## gas-phase ion-pair formation e⁻ + SbCl2(OSiMe3) → SbCl2⁻ + OSiMe3⁺ (rearranged) + e⁻
ωB97M-V//ωB97X-D3(BJ) results
remark: not checked against measurements; a ground state's spin is unsure
thermochemical reaction threshold ΔE(0 K): 7.90 eV

## the reaction Mo((CH3)3CN)2(N(CH3)2)2* → Mo(CH3C(CH2)(CH3)N)((CH3)3CN)(N(CH3)2)2* + H* on Si-terminated tetragonal MoSi2(112) precovered with 3.6 I per nm², 1.65 nm² cell
RPBE//rev-vdW-DF2 results
remark: the barrier may be too high, as the path starts above the reactants' lowest state; it binds differently on the clean surface
ΔΔE_TS (covered − clean, each vs. gas phase): 2.26 eV

## transition state of the gas-phase ligand exchange Ti(N(CH3)2)3Cp + SiH2Cl2 → Ti(N(CH3)2)2CpCl + SiH2ClN(CH3)2, on the singlet surface
ωB97X-D3(BJ) results
abs(ν$_{imag}$): 82 cm^-1
net charge of the first reactant fragment from Hirshfeld population analysis: 0.26 e

## monoclinic HfO$_{2}$(001) film on an amorphous SiO$_{2}$ substrate, O atom (bonded to 3 Si at 1.77 to 1.88 Å; 2.2 Å from the defect's centre; 2.6 Å into the amorphous SiO2 from the interface) at an O vacancy (charge +2; 4.6 Å into the amorphous SiO2 from the interface) in a stack
HSE06 ΔSCF results
remark: atoms' shifts narrowly missed their lab check; one small model of the interface; includes this model's interface dipole
ΔBE of O 1s (reference: mean line inside monoclinic HfO$_{2}$, defect absent): 4.53 eV

## cubic Y2O3 [Ia-3], Al on Y's site next to N on O's site, charge 0, spin 1/2, on the Y site with 6 O at a mean 2.28 Å, about C1 symmetry, nucleus: O with 1 Al at 1.85 Å and 3 Y at 2.33 to 2.41 Å, 2.9 Å from the atom with the most spin
HSE results
integrated p spin density inside the atomic PAW sphere: 0.015 electrons

## gas-phase dissociative ionization e⁻ + GeF(hmds) → GeF⁺ + hmds + 2 e⁻, hmds: bis(trimethylsilyl)amido
r2SCAN-D4//ωB97X-D3(BJ) results
remark: not checked against measurements
thermochemical reaction threshold ΔE(0 K): 11.52 eV

## beta-Ga$_{2}$O$_{3}$ [C2/m], substitutional Li impurity at the Ga site (Li$_\text{Ga}$), -2 charge state, 6-fold coordinated Ga site, Cs symmetry
r²SCAN results
mean Li–O distance (defect Li to 3 O neighbours): 2.007 Å
total spin magnetic moment: 0 Bohr magnetons

## Pt diffusion along the Ir(111)/Ti-terminated TiN(111) coincidence interface, coincidence-site match of 16:13 surface cells, θ = 13.9°, TiN strain 0.8%, 0.8%
r²SCAN results
remark: this method missed its lab check; an idealized interface
relative stability of substitutional Pt (energy above the lowest-energy Pt state there): 0.00 eV

## the gas-phase oxidative addition Ru(Me-amd)2(CO) + CH3OH → RuH(Me-amd)2(CH3O)(CO), Me-amd: N,N'-dimethylacetamidinate
ωB97X-D3(BJ) results
remark: the path may end in a higher isomer of the product
Hirshfeld atomic charge q(Ru) in the product: 0.53 e

## reaction Mo(PhEt)2* → Mo(cyclo[C(CHCH3)CHCHCHCHCH])(PhEt)* + H* on Mo(321) precovered with 5.4 CO per nm², 1.67 nm² cell, PhEt: ethylbenzene
harmonic transition-state theory on r2SCAN+rVV10//rev-vdW-DF2 results
remark: the same calculation in rev-vdW-DF2 missed its lab check on clean surfaces' barriers; the barrier may be too low, as DFT didn't follow the whole path; may be too fast, as any rise to the separated fragments isn't counted
log10(reaction probability per collision from the gas) at 300 °C, site blocking by the layer ignored: 0.0

## SiCl$_{3}$OH + H$_{2}$O → SiCl$_{2}$(OH)$_{2}$ + HCl TS (protolysis, gas phase), on the singlet surface
ωB97X-D3(BJ) results
abs(ν$_{imag}$): 234 cm^-1
net charge of the first reactant fragment from Hirshfeld population analysis: -0.26 e

## β-Si3N4 [P63/m], Rh on Si's site, charge 0, spin 1/2, about Cs symmetry, nucleus: Rh with 4 N at 1.84 to 2.00 Å, part of the defect and with the most spin
PBEsol on HSE06 geometries results
remark: transition-metal guests' couplings missed their lab check; the orbital term is left out, and may be large
Fermi contact hyperfine coupling of ¹⁰³Rh: 17.9 MHz
anisotropic ¹⁰³Rh hyperfine constant b (A∥ = a + 2b): 14.1 MHz

## AlN(10$\bar{1}$0) surface with every topmost Al capped by one NH$_{2}$ and every topmost N by one H, Al atom (bonded to 2 C and Cl, and to N of the surface) of intact adsorbed AlMe2Cl, 1.08 nm⁻² coverage
PBEsol ΔSCF on r2SCAN+rVV10 geometries results
remark: its lab check passed, but had no case like this
binding energy offset of the aluminum 2p3/2 photoemission peak from the substrate's own peak: -0.01 eV

## amorphous indium-gallium oxide (3:1 In:Ga), O atom (bonded to 3 In and 1 Ga; 3.01 Å from the defect) at an O vacancy holding one H (charge +1; as H on metal; the missing O was bonded to 4 In; nearest metals In at 2.2 Å, In at 2.3 Å, In at 2.3 Å, In at 2.4 Å and In at 3.6 Å)
r²SCAN results
remark: such values missed their lab check; a learned potential made the glass
¹⁷O C_Q: -2.93 MHz
asymmetry parameter of the nuclear quadrupole interaction: 0.54

## clean Ag(111) surface after uptake of 10.4 S atoms/nm², surface area of 0.86 nm² per cell
r2SCAN+rVV10 results
remark: a rebuilt layer, which a real surface needn't reach
number of broken back bonds per cell: 45

## H segregated at the Σ5 (310)[001] symmetric tilt grain boundary in fcc Al, 1 solute atom per 1.01 nm²
r²SCAN results
remark: not checked against measurements
E$_{seg}$^FS (interstitial site in bulk Al → most stable site on either fracture surface, negative = bound): -0.92 eV

## bare Ru(0001) surface, band of the C-H stretch of CH3 bonded to N (the 3rd highest in wavenumber of 3 such; one mode per cell) at the reacting site after the step SiMe3* → SiMe2* + Me* (earlier: SiMe3(NMe2) dissociates at its bond to NMe2), in-plane cell area of 1.0 nm²
r2SCAN+rVV10 results
remark: the product may have lower forms
mean length of the bonds involved in the stretch: 1.111 Å
Cartesian force constant of the bonded pair projected onto the bond axis: 24.5 eV/Å²

## O diffusion along the coincidence interface of Ir(111) with bcc Ta(110), coincidence lattice with 6:5 surface cells, θ = 19.5°, ε(Ta) = 0.8%, -1.3%
r²SCAN results
remark: this method missed its lab check; an idealized interface; the defect probably lies lower away from the interface
energy of interstitial O above the most favourable O configuration there: 0.00 eV

## amorphous oxide with a metal composition of In:Ga:Zn = 3:2:1, Ga atom (bonded to 4 O at 1.82 to 1.87 Å) (the lower in coupling of 2 such), defect-free, melt-quenched sample 4
r2SCAN with semicore states results
remark: such values missed their lab check; a learned potential made the glass
⁷¹Ga C_Q: -11.9 MHz

## ZrPtGa [P$\bar{6}$2m]
GGA-PBEsol results
remark: not checked against measurements; the lattice has imaginary phonons at 295 K in one or more functionals
combined area of the spin-up and spin-down Fermi surfaces: 11.1 Å⁻²
average Fermi velocity: 5.47 ×10⁵ m/s
density of states at the Fermi level: 0.223 states/(eV atom)

## one N$_{2}$ molecule on suspended graphene containing a single-ring six-atom hole
HSE06-D3(BJ) on r2SCAN+rVV10 geometries results
remark: r2SCAN+rVV10 missed its lab check on the few such cases measured; the molecule can also react with the sheet
ΔE$_{ads}$ in the physisorption well (negative when bound): -0.133 eV

## SiO2 on Si(110), O atom (bonded to 3 Si at 1.75 to 1.81 Å; 2.5 Å from the defect's centre; 0.4 Å into the Si from the interface) at interstitial H (charge +1; 0.1 Å into the amorphous SiO2 from the interface) in a stack
r2SCAN ΔSCF on HSE06 geometries results
remark: atoms' shifts narrowly missed their lab check; one small model of the interface; includes this model's interface dipole
O 1s core-electron binding energy shift (ΔCEBE), zeroed at the interior average of the amorphous SiO$_{2}$ film without the defect: 1.11 eV

## Al-on-Si substitution near the SiO$_{2}$/polar Al$_{0.25}$Ga$_{0.75}$N interfaces, depth 1.9 Å in a-SiO$_{2}$ from interface 2 with the N face (000$\bar{1}$) of Al$_{0.25}$Ga$_{0.75}$N, site with 1 N and 3 O neighbours
HISS results
remark: one site in one model; includes a wider rearrangement of the stack; involves a charge at which the stack's own anions bond to each other; the same calculation in HSE06 missed its lab check
+1/0 CTL relative to the Al$_{0.25}$Ga$_{0.75}$N VBM: 1.22 eV

## amorphous In-Ga-Zn oxide (In:Ga:Zn = 2:1:2), In atom (bonded to 6 O at 2.04 to 2.30 Å), defect-free, quenched sample 5
LAK on r2SCAN geometries results
remark: such values missed their lab check, which had only other elements; a learned potential made the glass
¹¹⁵In NMR quadrupolar coupling parameter C_Q: -144 MHz

## aqueous cleavage of the Si-C bond of Si(OH)F2-CH2SiH3 (a cluster model of SiC or SiCO) by F⁻ with NH4⁺, reactants plus 3 explicit H2O, preformed etchant complex conc. 1 M, associative mechanism
ωB97M-V/SMD//B3LYP-D4 results
remark: this method missed its lab check
electronic energy of the pre-reaction complex with respect to the separated reactants: -43.8 kJ/mol
TS1 electronic energy relative to the free reactants (Si-F bond forms): -41.1 kJ/mol
electronic energy of the adduct intermediate relative to the separated reactants: -67.3 kJ/mol
electronic energy of the second transition state relative to the separated reactants (Si-O forms, Si-C breaks and H transfer): 71.8 kJ/mol
electronic energy of the product complex relative to the isolated reactants: -156.3 kJ/mol

## Re_6 cluster on 1L-MoS$_{2}$, lowest-energy structure found, unreacted with the surface
HSE06+D3(BJ)//r2SCAN+rVV10 results
remark: the same calculation in r2SCAN+rVV10 missed its lab check; the intact adatom is only metastable
energy gain per atom on clustering of isolated adatoms (positive if clustering is favourable): 2.83 eV

## C on Si's site near the interface of SiO2 on 4H-SiC(1-100), 0.3 Å into the 4H-SiC from interface 2, at a site bonded to 3 C + 1 O
TASK results
remark: one site in one model; a metastable level in HSE06; includes a wider rearrangement of the stack; the same calculation in HSE06 missed its lab check
trap energy E$_{T}$ − E$_{V}$ for the +2/+1 transition, with E$_{V}$ of 4H-SiC: 0.63 eV

## amorphous gallium-zinc oxide (1:2 Ga:Zn), O atom (bonded to 1 Ga and 2 Zn; 2.78 Å from the defect) at an O vacancy (charge 0; the missing O was bonded to 1 Ga and 3 Zn; nearest metals Zn at 1.4 Å, Ga at 1.7 Å, Zn at 1.9 Å, Zn at 2.4 Å and Zn at 3.4 Å)
r²SCAN results
remark: such values missed their lab check; a learned potential made the glass
¹⁷O C_Q: 4.76 MHz
asymmetry parameter of the nuclear quadrupole interaction: 0.77

## α-Al2O3 [R-3c], Hf on Al's site next to interstitial O, charge 0, spin 1/2, about C1 symmetry, nucleus: O with 4 Al at 1.86 to 1.98 Å, 2.27 Å from the atom with the most spin
r2SCAN on HSE06 geometries results
remark: this charge is never the stable one
¹⁷O NQCC: 1.97 MHz
atomic spin population (Voronoi partitioning): 0.041 electrons

## bcc W Σ3 (111)[1$\bar{1}$0] symmetric tilt GB with Cl at the boundary, interstitial solute, 1.44×10¹⁴ atoms/cm²
PBEsol + Landauer transport results
remark: the same calculation in r2SCAN missed its lab check on pure metals' clean boundaries; may not be converged
segregation-induced change in GB specific resistance: -0.25 fΩ m²
specific resistance (resistance × area): 1.17 fΩ m²
mean reflection coefficient for electrons: 52.0 %
Landauer conductance per unit area: 0.4459 ×10¹⁵ S/m²

## the aqueous conversion of [Ba(C5H7O2)(H2O)7]⁺ (distorted capped square antiprismatic, singlet, ligand bound by 2 carbonyl O) to [Ba(C5H7O2)(H2O)5]⁺ (pentagonal bipyramidal, singlet, ligand bound by 2 carbonyl O), balanced by liquid water; ligand, in any protonation state: acetylacetonate
r2SCAN-D4/SMD//B3LYP-D4 with no outer waters results
remark: not checked against measurements
standard ΔG at 25 °C: -1.2 kJ/mol

## p(2×2)-O on Ir(111) at a quarter monolayer in fcc hollows, band of the bend of IrH bonded to 9 Ir (the lower in wavenumber of 2 such; one mode per cell) at the reacting site after the step Pt(MeCp)Me3 → C9H15Pt* + H* (Pt(MeCp)Me3 dissociates at a C-H bond of the ring's methyl), in-plane cell area of 1.0 nm²
r2SCAN+rVV10 results
remark: such values missed their lab check in r2SCAN+rVV10; the product may have lower forms
harmonic frequency: 481 cm^-1
harmonic band position after H → D exchange: 342 cm^-1